Calculations on AlScGa$_{2}$O$_{6}$ in R3 with WC yield an alloy formation enthalpy from the R3c parent compounds GaAlO$_{3}$ and GaScO$_{3}$ of 12.79 meV/atom.